First-principles data

a regular Si-Si bond near the interface of SiO2 on Si(001) under 1.5% biaxial compression (site bonded to 1 O + 3 Si, 1.5 Å into Si from interface 1) was studied in HISS (remark: one site in one model; shallow levels aren't counted; a lower state of another sort isn't counted), where its stable charge across the gap of Si equals 0.00 e.
Within r2SCAN, a Si dangling bond (backed by two Si and one O) with Sb in place of the Si near the interface of HfO2/SiO2 on Si(001) (0.6 Å into the silicon from its upper (001) interface with SiO<sub>2</sub> (interface 1)) (remark: one site in one model; shallow levels aren't counted) is found to have a stable charge across the gap of Si of 0.00 e.
a Si dangling bond (backed by three Si) with added F near the interface of Al2O3 on Si(001) (0.6 Å into the Si from interface 2, the lower (001) face of Si against Al2O3) was studied in r2SCAN (remark: one site in one model; shallow levels aren't counted; a lower structure may be missing), where its stable charge across the gap of Si equals 0.00 e.
Within TASK, O_i close to the Si(001)–Si<sub>4</sub>O<sub>5</sub>N<sub>2</sub> boundary (1.0 Å into the Si from interface 2, bonded to 2 Si at charge 0) (remark: one site in one model; shallow levels aren't counted) is found to have a stable charge across the gap of Si of 0.00 e.
oxygen vacancy near the HfO<sub>2</sub>/Si(001) interface (d = 0.3 Å into a-HfO<sub>2</sub> from interface #1, Si(001) (upper face)/HfO<sub>2</sub>, site CN = 1 (Hf) + 2 (Si)) was studied in HSE06 (remark: one site in one model; shallow levels aren't counted; the defect moves or rebonds away from this site; a nearby site is lower), where its stable charge across the gap of Si equals 0.00 e.
a Si dangling bond (backed by two N and one O) with added H near the interface of Si2N2O on Si(001) (a-Si<sub>2</sub>N<sub>2</sub>O side of interface 1, d = 3.5 Å) was studied in r2SCAN (remark: one site in one model; shallow levels aren't counted; a lower structure may be missing), where its stable charge across the gap of Si equals 0.00 e.
nitrogen vacancy near the Si<sub>3</sub>N<sub>4</sub>/Si(111) interface (d = 5.1 Å from interface 2 into a-Si<sub>3</sub>N<sub>4</sub>, local coordination 3 × Si) was studied in HSE06 (remark: one site in one model; shallow levels aren't counted), where its stable charge across the gap of Si equals 1 e.